Calculations on the NbN(100) [Fm3̄m]/CdSe(100) [F4̄3m] contact with r²SCAN+rVV10 with HSE06 band edges (remark: this method failed a lab check: a barrier's change between two metals on one substrate) yield an electron barrier of -0.30 eV and a hole barrier of 1.69 eV.
Calculations on Pd3Sn on ZnTe(110) with r2SCAN meta-GGA yield an interface energy of 0.89 J/m².
Calculations on TiN on BeTe(110) with r2SCAN meta-GGA yield an interface energy of 1.51 J/m².
Calculations on Ti₅Si₄(001) [P4₁2₁2] grown on RuSb₂(101) [Pnnm] with r²SCAN+rVV10 (remark: this method failed a lab check: work of separation) yield a work of separation of 3.26 J/m².